We ran PBE on cementite (triiron carbide) (-2% strain applied along the [001] axis) and found that its d_max from C to its first coordination shell is 2.007 Å and its average strain perpendicular to the loading direction is 0.643 %.
When Ta3CN2 (space group Imm2) (+3% biaxial strain in the (001) plane) is calculated with PBEsol, the d_max from C to its first coordination shell is 2.195 Å and the strain perpendicular to the (001) plane is -2.047 %.
When monoclinic C5GeSi2 (space group #8) (+1% strain applied along the [100] axis) is calculated with r2SCAN, the d_max from C to its first coordination shell is 2.015 Å and the average strain perpendicular to the loading direction is -0.102 %.
We ran PBEsol on orthorhombic CGe3Si4 (space group #38) (-0.5% strain applied along the [010] axis) and found that its d_max from C to its first coordination shell is 2.120 Å and its average strain perpendicular to the loading direction is 0.127 %.